Simulation summary

vdW-DF run on MgTe (R3̄m, No. 166), ε_[112̄0] = -2%, uniaxial finished: strain energy = 1.486 meV/atom, stress along the uniaxial loading direction (positive for tension) = -0.688 GPa
CHGNet 0.3.0 (machine-learned potential) run on AsNb (I4₁md, No. 109), (110) biaxial strain, ε_∥ = +2%, ε_⊥ = 0 finished: lowest optical phonon frequency at Γ (imaginary shown as negative) = 60.48 cm^-1
rVV10 run on AsBrSe (P2₁/m, No. 11) finished: compression modulus = 26 GPa
SevenNet-l3i5 (machine-learned potential) run on Zr2Cr3Ir (R-3m) finished: lowest optical phonon frequency at Γ (imaginary shown as negative) = 98.86 cm^-1
DFT-r2SCAN run on GeSSeSr (P4/mmm, No. 123) finished: electron effective mass m* = 0.18 m₀
rVV10 run on Hf3MoSe5Te3 (P3m1) finished: single-crystal elastic constant C33 = 46.22 GPa, single-crystal elastic constant C44 = 13.72 GPa, Poisson's ratio (Voigt–Reuss–Hill average) = 0.236
DFT-r2SCAN run on PbCd3Se2S2 (C2), +4.5% shear strain between [001] and [010] finished: strain energy = 2.078 meV/atom, τ = 0.520 GPa
DFT-r2SCAN run on O₅SeTi₆ (P6̄2m, No. 189) finished: average volume per atom = 11 Å³ per atom
DFT-PBEsol run on Au₂CoCuSn₂ (Immm, No. 71), ε_[100] = -0.75%, uniaxial (remark: not the ground state; without LO-TO splitting) finished: ω_max(Γ) = 201 cm^-1
DFT-PBEsol run on Li₂O (P4₂/mnm, No. 136) finished: low-frequency dielectric constant = 7; vs measured: Li2O (Fm-3m): static permittivity 6 (at 7-15 GHz, before irradiation, microwave cavity perturbation)
rVV10+U run on CdSeSnTe (R3̄m, No. 166) finished: electronic DOS in a window of about ±0.2 eV centered on the Fermi energy = 0.128 states/eV per atom
vdW-DF-cx run on AlCaNbO₆Sr (F4̄3m, No. 216) finished: compression modulus = 183 GPa